Simulation summary

According to r²SCAN, the (110) surface of Li2PtAl [F-43m, #216] has a surface energy σ of 1.11 J/m².
At the r²SCAN+rVV10 level, the (021) surface of Rb3VSe4 [Pnma] shows a surface energy σ of 0.33 J/m².
According to r²SCAN, the (100) surface of BePtBr6 [Ibam, #72] has a surface energy σ of 0.03 J/m².
According to r²SCAN, the (100) surface of BeSnAsP [Cc] (remark: may be polar) has a surface energy σ of 0.93 J/m².
According to r²SCAN, the (010) surface of wolframite-type GaNbO4 has a surface energy σ of 0.84 J/m².
At the r²SCAN+rVV10 level, the (100) surface of CaMo2SiO4(PO4)2 [C2/c] shows a surface energy σ of 1.03 J/m².
According to r²SCAN, the (100) surface of Ca2As2O7 [Fd-3m, #227] has a surface energy σ of 1.01 J/m².
According to r²SCAN+U+rVV10, the (01-1) surface of Cu4O4N [P-1, #2] has a surface energy σ of 1.11 J/m².
According to r²SCAN, the (11-21) surface of hexagonal CoNiP [P-62m] (no spin) has a surface energy σ of 1.91 J/m².
According to r²SCAN, the (110) surface of MgRhSn2 [C2/m, #12] has a surface energy σ of 0.84 J/m².
According to r²SCAN, the (20-23) surface of CaYGa4 [P6/mmm, #191] has a surface energy σ of 1.07 J/m².
According to r²SCAN+rVV10, the (101) surface of SnTe3 [C2/m, #12] has a surface energy σ of 0.28 J/m².
According to r²SCAN, the (001) surface of Zn24Se6S17 [I-4m2, #119] has a surface energy σ of 0.52 J/m².
According to r²SCAN, the (11-20) surface of LiNi2Ge2 [P-3m1, #164] (non-spin-polarized) has a surface energy σ of 1.00 J/m².
According to r²SCAN, the (10-14) surface of Zn2AuAlS4 [R-3m, #166] has a surface energy σ of 0.50 J/m².
According to r²SCAN+rVV10, the (10-1) surface of Ba40MoCBi15O15 [Cm, #8] has a surface energy σ of 0.53 J/m².
According to r²SCAN, the (101) surface of La2Pd3Hg5 [Ibam] has a surface energy σ of 0.78 J/m².
According to r²SCAN, the (110) surface of Fe2GaB2 [I4_1/amd, #141] has a surface energy σ of 1.81 J/m².
At the r²SCAN level, the (1-10) surface of GdHg16Be3PSe19 [P1, #1] shows a surface energy σ of 0.25 J/m².
At the r²SCAN level, the (101) surface of NiGa16TiSn6O40 [P1, #1] (non-spin-polarized) (remark: may be polar) shows a surface energy σ of 1.22 J/m².
At the r²SCAN level, the (210) surface of ScRu2Ga [Fm-3m, #225] shows a surface energy σ of 1.83 J/m².
At the r²SCAN level, the (11-20) surface of Cd3Hf5O13 [R-3] shows a surface energy σ of 1.11 J/m².
At the r²SCAN level, the (105) surface of SmNi2Si2 [I4/mmm] (no spin) shows a surface energy σ of 1.68 J/m².
According to r²SCAN, the (001) surface of Y12Nb3MoO27N [P1, #1] has a surface energy σ of 1.11 J/m².
According to r²SCAN+rVV10, the (10-17) surface of Th2CSe [R-3m, #166] has a surface energy σ of 1.45 J/m².
According to r²SCAN, the (100) surface of Nb4O [I4/mmm, #139] has a surface energy σ of 1.97 J/m².
At the r²SCAN level, the (101) surface of HgCd3Ta4O14 [Pmna, #53] shows a surface energy σ of 1.27 J/m².
According to r²SCAN+rVV10, the (100) surface of Tl3ScIn2Se6 [C2/m, #12] has a surface energy σ of 0.33 J/m².
According to r²SCAN, the (110) surface of Cs2NaBiO3 [P2_13, #198] has a surface energy σ of 0.26 J/m².
At the r²SCAN+rVV10 level, the (211) surface of SnS2 [Imma] shows a surface energy σ of 0.31 J/m².
At the r²SCAN level, the (11-23) surface of Ga3Al4SbAs6 [R3, #146] (remark: may be polar) shows a surface energy σ of 0.90 J/m².
At the r²SCAN level, the (10-11) surface of AgBeGaO3 [R3m, #160] (remark: may be polar) shows a surface energy σ of 1.08 J/m².